DFT results

[PET-MAD-S 1.6 (machine-learned potential)] V₆Ga₂C (vanadium gallium carbide) [#139]: lowest optical phonon at the zone centre (negative if imaginary) = 108.6 cm⁻¹
[MACE-MPA-0 (machine-learned potential)] stannite Cu₂CdGeSe₄ [#121], +2.4% uniaxial strain along [110], other dimensions held: energy relative to the unstrained cell = 3.660 meV/atom, uniaxial stress, positive in tension = 1.998 GPa
[DFT-r2SCAN] Cs₂RbKCd₄P₄ [#12], -2% biaxial strain in the (010) plane: hole mass (harmonic mean over directions) = 0.142 m_e, energy relative to the unstrained cell = 5.723 meV/atom, mean in-plane stress, positive in tension = -1.394 GPa
[rMS-RPBEl] CsCl-type YAs [#221]: density of states within about 0.2 eV of the Fermi level = 0.468 states/eV per atom, mean Fermi velocity = 3.880 10⁵ m/s
[r2SCAN+D3(BJ)] Hf₃Ti₂Se₉Te [#156]: calculated band gap = 0.00 eV
[rVV10] Nb₂Pt₂Se₅Te₃ [#156]: volume = 24.7 Å³ per atom
[DFT-HSE06] Fr₂PtH₄ (francium platinum hydride) [#139]: elastic Debye temperature = 101.3 K
[DFT-HSE06] Pt5Li [P4/mmm]: density of states within about 0.2 eV of the Fermi level = 0.855 states/eV per atom, shear modulus (Hill average) = 52.10 GPa, Young's modulus (Hill average) = 138.6 GPa, elastic constant C11 = 291.6 GPa, elastic constant C12 = 106.6 GPa, elastic constant C13 = 115.2 GPa
[DFT-HSE06] Ga2Al4N5As [P3m1]: calculated band gap = 0.00 eV
[DFT-r2SCAN] La-Pt-Pb compound LaPtPb₂ [#129] (remark: doubtful: it includes the strain energy of another functional's geometry): formation energy = -0.72 eV per atom
[PBEsol+DMFT] cubic perovskite BaFeO₃, -2.4% uniaxial strain along [111]: largest lasting moment of a d shell in the paramagnet = 3.792 μB, largest instantaneous moment of a d shell = 3.950 μB
[DFT-PBEsol] Sc₆WO₁₂ (scandium tungsten oxide) [#148], +2% uniaxial strain along [1-100], other dimensions held: energy relative to the unstrained cell = 3.239 meV/atom, uniaxial stress, positive in tension = 5.045 GPa